Calculated properties

cubic Ge5Sb3 (Pm-3m, No. 221)
functional: r2SCAN
remark: doubtful: the cell and its end members may not have kept one structure
energy of mixing from Sb and Ge in the R-3m structure: 42.87 meV/atom

rhombohedral Ge7Sb (R3m, No. 160)
functional: LDA
remark: doubtful: it includes the strain energy of another functional's geometry
energy of mixing from Sb and Ge in the R-3m structure: 45.64 meV/atom